Calculated properties

## MnAl2Si (P63/mmc, hexagonal), (10-10) face
DFT-r2SCAN results
work function: 4.53 eV

## PdBi (P63/mmc), (10-11) surface
r2SCAN+rVV10 results
work function: 4.46 eV

## Hf2Bi (I4/mmm), (001) surface
r2SCAN+rVV10 results
work function: 3.46 eV

## TaBe (Cmcm, orthorhombic), (130) face
DFT-r2SCAN results
work function: 4.75 eV

## NbAs (P-6m2), (11-21) surface
DFT-r2SCAN results
work function: 4.03 eV

## VReSi4 (C2/m, monoclinic), (11-2) face
DFT-r2SCAN results
work function: 4.30 eV

## Ni3Rh2AgGa4Bi (Cmcm), (010) surface, no spin
DFT-r2SCAN results
work function: 4.09 eV

## Zr3Si (P42/n), (101) surface
DFT-r2SCAN results
work function: 3.50 eV

## Ni3Al2Si3 (Pmmn, orthorhombic), (013) face, spin-unpolarized
DFT-r2SCAN results
work function: 4.73 eV

## Ti3Al7 (C2/m), (310) surface
DFT-r2SCAN results
work function: 4.20 eV

## PrRu2Si2 (Fddd, orthorhombic), (110) face
DFT-r2SCAN results
work function: 4.08 eV

## NaYPt6Au2B2 (P6/mmm), (0001) surface
DFT-r2SCAN results
work function: 4.05 eV

## VW2Ga2B4 (Immm, orthorhombic), (010) face
DFT-r2SCAN results
work function: 3.99 eV

## ScTa4Ge3 (I4/mcm), (310) surface
DFT-r2SCAN results
work function: 3.91 eV

## Zr6AgAu2 (Fmmm), (133) surface
DFT-PBEsol results
work function: 3.95 eV

## Ac3GeS2 (C2/c), (10-1) surface
DFT-r2SCAN results
work function: 2.48 eV

## Co4NiPt (C2, monoclinic), (001) face
DFT-r2SCAN results
work function: 4.93 eV

## CdI2-type rhodium ditelluride, (0001) face
r2SCAN+rVV10 results
work function: 5.22 eV

## Co2SiP (C2/m, monoclinic), (31-1) face, spin-unpolarized
DFT-r2SCAN results
work function: 4.81 eV

## Fe2MnSn (P4/mmm, tetragonal), (221) face
DFT-r2SCAN results
work function: 4.23 eV

## Ti3Si (Pm-3m, cubic), (211) face
DFT-r2SCAN results
work function: 3.85 eV

## MnFeB (Fmmm, orthorhombic), (101) face
DFT-r2SCAN results
work function: 3.87 eV

## ScPd7 (Fm-3m, cubic), (110) face
DFT-r2SCAN results
work function: 4.53 eV

## SmNi2Si2 (I4/mmm), (103) surface, no spin
DFT-r2SCAN results
work function: 4.02 eV

## Th2HgTe (Fm-3m, cubic), (110) face
r2SCAN+rVV10 results
work function: 3.52 eV

## CoGeAs (P21/c), (011) surface
DFT-r2SCAN results
work function: 4.61 eV

## SrThB4C2 (R-3m, rhombohedral), (0001) face
DFT-r2SCAN results
work function: 2.49 eV

## lanthanum pentanickel (P6/mmm, hexagonal), (30-31) face
DFT (LDA) results
work function: 4.17 eV
experiment: LaNi5 (phase not stated): work function = 3.47 eV (1200 to 1450 K, thermionic, at maximum emission current, thermionic emission)

## BaPtAs2 (Cmcm, orthorhombic), (010) face
DFT-r2SCAN results
work function: 3.93 eV

## SmCoGe2 (Cmcm, orthorhombic), (110) face, spin-unpolarized
DFT-r2SCAN results
work function: 3.34 eV

## SrPd2As2 (I4/mmm, tetragonal), (112) face
DFT-r2SCAN results
work function: 3.89 eV

## Co5Al4Si (P4/mmm, tetragonal), (110) face
DFT-r2SCAN results
work function: 4.97 eV